DFT results

With one-shot HSE06 on r2SCAN+rVV10 orbitals and geometries, we obtain for an unsupported 8-cation-layer ZrO2 (210) slab cleaved from the antipolar Pbca phase (Miller indices referred to a 10.1 × 5.3 × 5.1 Å cell, 3 H2O adsorbed per 74 Å² surface cell on each side) (remark: not checked against measurements; sensitive to the arrangement of H; the k-mesh can miss a band edge) a mean electron affinity χ of the two faces, referenced to the bulk conduction band minimum of 1.79 eV.